Simulation summary

## the reaction CFO* → CO* + F* on Rh(100)
harmonic transition-state theory on r²SCAN+rVV10//rev-vdW-DF2 results
remark: the same calculation in rev-vdW-DF2 missed its lab check on barriers; the saddle is mainly another motion than the bond's breaking
log10 of the forward rate constant in s⁻¹ (200 °C): 6.9
log10 of the forward rate constant in s⁻¹ (300 °C): 8.1
log10 of the forward rate constant in s⁻¹ (400 °C): 9.0
log10 of the backward rate constant in s⁻¹ (300 °C, per site at unit coverages): -0.4

## CH$_{3}$OH* → CH$_{3}$O* + H* on acac-precovered Ir(111) (1.9 acac/nm²), 1.61 nm² cell, acac: acetylacetonate
harmonic transition-state theory on rev-vdW-DF2 results
remark: this method missed its lab check on clean surfaces' barriers; the barrier may be too high, as the path starts above the reactants' lowest state
log10 of the forward rate constant in s⁻¹ (200 °C): 7.0
log10 of the forward rate constant in s⁻¹ (300 °C): 8.1
log10 of the forward rate constant in s⁻¹ (400 °C): 8.9
log10 of the backward rate constant in s⁻¹ (300 °C, per site at unit coverages): 7.7